Calculated properties

With r2SCAN, we obtain for Al at the (11-23)[1-100] symmetric tilt grain boundary in hcp Ru (substituting for Ru 1.7 Å from the boundary plane, one solute atom per 0.83 nm²) (remark: this method missed its lab check) a segregation energy relative to a substitutional site in bulk Ru (negative = favorable segregation) of -0.53 eV.